DFT results

r²SCAN run on intermetallic LaCu₂Al₂ in No. 139 finished: Cu quadrupolar coupling magnitude = 3.64 MHz, highest Cu NQR frequency = 1.82 MHz, electric field gradient V_zz at Al = -1.26 ×10²¹ V/m², asymmetry parameter η of the Al EFG tensor = 0.00, Al quadrupolar coupling magnitude = 4.47 MHz, highest Al NQR frequency = 1.34 MHz
r²SCAN run on CeCo₉Si₄ (cerium cobalt silicide) in No. 140 finished: volume dependence of the magnetic moment, ∂ln m/∂ln V = 1.48, bulk modulus = 191 GPa
r²SCAN run on intermetallic MnPd₈Ga₂ in No. 12 finished: mean net atomic charge of Mn from Bader analysis = 0.96 e, mean net atomic charge of Pd from Bader analysis = -0.30 e, mean net atomic charge of Ga from Bader analysis = 0.71 e
r²SCAN run on Pd₂SnSe₃ (palladium tin selenide) in No. 164 finished: DOS at the Fermi level (SOC included) = 0.73 per eV per atom
r2SCAN+rVV10 run on TlAlSe₂ (thallium aluminum selenide) in No. 140 finished: average QTAIM atomic volume of Tl = 26.8 Å^3, average QTAIM atomic volume of Al = 6.3 Å^3, average QTAIM atomic volume of Se = 35.2 Å^3
r2SCAN+rVV10 run on RbHgUCl₆ (rubidium mercury uranium chloride) in No. 163 finished: NN U–Cl separation = 2.53 Å, NN Hg–Cl separation = 3.36 Å, NN Rb–Cl separation = 3.42 Å
r²SCAN run on RbHSO₄ in No. 14 finished: mean atomic volume = 14.7 Å3/atom
r²SCAN run on Sr2MgIr3Sb4 in P-4m2 finished: formation energy per atom = -0.61 eV atom⁻¹